Simulation summary

crystal	space group	system	theory	remark	result
surface reaction MoO(OH)Cl2_ads + H_ads → MoOCl2_ads + H2O_ads on Si-terminated Mo5Si3(110)	-	-	r2SCAN+rVV10//rev-vdW-DF2	the same calculation in rev-vdW-DF2 missed its lab check; a bond is so stretched that an adsorbate may be little more than its pieces; close to its periodic image, so may depend on the cell's size; the barrier may be far too high, as the path may not begin at the reactant's lowest pose; only an estimate, as no saddle converged	activation energy relative to the separately adsorbed reactants 2.05 eV
Os	P63/mmc	free-standing 3.01 nm thick (11-20) film, 22 atomic layers	RPBE on rescaled r2SCAN geometries	this method missed its lab check on elements' work functions	WF 4.61 eV
shorted metal/Al0.67Sc0.33N/metal structure ((0001)-oriented wurtzite film, Ru(0001) electrodes)	-	8 cation planes thick, ordered alloy with zigzag chains of the rarer cation, hcp Ru strained to fit the film, abrupt single-domain model, with 1/3 N added for each outermost cation at its top interface, polarized toward the top interface	LDA on r2SCAN+rVV10 geometries	not checked against measurements	electric field across the film thickness (negative when opposing the polarisation) 2.7 MV/cm
[Hg(C2H3O2)(OH)(H2O)2] in aqueous solution	-	seesaw, singlet, ligand bound by 1 carboxyl O; ligand, in any protonation state: acetate	ωB97M-V/SMD//B3LYP-D4 with 12 explicit outer waters	-	net intrinsic atomic orbital charge of the outer-sphere water molecules -0.04 e
wurtzite AlN	P63mc	Os on Al's site, charge -2, spin 3/2, about C3v symmetry, nucleus: Al with 4 N at 1.87 to 1.90 Å, 5.22 Å from the atom with the most spin, mean of 6 alike	HSE06	the isotropic part lacks core polarization	²⁷Al principal hyperfine constant A_ii (smallest in magnitude) 2.78 MHz; intermediate-magnitude principal component of A(²⁷Al) 2.84 MHz; largest-magnitude principal value of the ²⁷Al hyperfine tensor 3.65 MHz
polar orthorhombic (Pca21) Hf0.5Zr0.5O2 with Ba on 3.12% of the cation sites and compensating vacancies on 1.56% of the O sites	-	(111) film at -1% biaxial strain, one quasi-random Zr16Hf15BaO63 cell, uniform polarization reversal with the polar and spacer layers swapping roles	PBEsol	the same calculation in r2SCAN+rVV10 missed its lab check; real films switch at far lower fields	forward-switching intrinsic E_c, from the steepest gradient of the energy–polarization path 10.8 MV/cm; backward intrinsic coercive field (maximum-slope estimate from the switching path) 7.8 MV/cm
monoclinic HfO2	P21/c	Sn on Hf's site next to W on Hf's site, charge -2, spin 1, about C1 symmetry	r2SCAN on HSE06 geometries	-	combined contribution of all hafnium atoms to the net spin magnetisation 0.09 electrons; combined contribution of all oxygen atoms to the net spin magnetisation 0.46 electrons; combined contribution of all tin atoms to the net spin magnetisation 0.00 electrons; combined contribution of all tungsten atoms to the net spin magnetisation 1.44 electrons
Y on Hf's site in a stack of monoclinic HfO2(010) between TiN(001) electrodes with 7.5 more O per nm²	-	3.1 Å from the electrode's outer plane at interface 1, in the monoclinic HfO2, at a site bonded to 7 O, 9.4×10¹³ per cm²	LAK	one site in one model; includes a wider rearrangement of the stack; only its sign was checked against measurements	ΔΦ_B,n (> 0 when the effective work function increases) 0.14 eV
α-aluminum oxide	No. 167	aluminum-site zirconium paired with aluminum-site yttrium (Zr_{Al}–Y_{Al}), lowest formation energy configuration for each q	HSE06	the supercell may bias an open shell's anisotropy; its two charges lie on unlike sites or axes; not checked against measurements	(0/-1) charge transition level above the VBM at -1.5% hydrostatic volume change 7.019 eV; (0/-1) charge transition level above the VBM at +1.5% hydrostatic volume change 6.856 eV; (0/-1) charge transition level above the VBM at -2% biaxial strain in the (001) plane 6.720 eV; (0/-1) charge transition level above the VBM at +2% biaxial strain in the (001) plane 6.873 eV; (0/-1) charge transition level above the VBM at -1% strain under uniaxial stress along [100], most favorable defect orientation 6.883 eV; (0/-1) charge transition level above the VBM at +1% strain under uniaxial stress along [100], most favorable defect orientation 6.884 eV
heavily doped AlP (F-43m) with 3.12% substitution of Al by Be ([Be] = 7.6×10²⁰ cm⁻³)	-	periodic neutral impurities, r2SCAN lattice of the undoped host, spin-orbit coupling neglected	LAK on r2SCAN geometries	not checked against measurements	valence-band shift ΔE_v relative to the undoped crystal, aligned at the host cores 0.100 eV; remaining spectral weight at the top of the valence band 98 %; percentage contribution of beryllium to the valence band maximum (VBM) 1.1 %; shift of the conduction band minimum on doping, referenced to the host atomic cores 0.078 eV; CBM spectral weight 100 %; proportion of the CBM wavefunction residing on Be 0.7 %
(111) face of germanium capped with hydrogen atoms	-	reaction CH3(g) + H* → CH4(g) (abstraction by a radical) at a surface Ge atom, 1.25 nm² surface cell	rev-vdW-DF2//r2SCAN+rVV10	r2SCAN+rVV10 missed its lab check on barriers; its electronic state is in doubt; no saddle was found	E_a,overall incl. desorption (largest energy increase from any state to a later one) 0.09 eV
silicon	No. 227	rhodium on the silicon site at the undissociated screw dislocation, Burgers vector 1/2⟨110⟩, line along ⟨110⟩, core structure: glide set, reconstructed with a double period, one defect per 15.4 Å of line	r2SCAN	not checked against measurements	Fermi level above the bulk VBM at which the defect in the bulk changes between charge states +1 and 0 0.43 eV; Fermi level above the bulk VBM at which the defect in the bulk changes between charge states 0 and -1 0.72 eV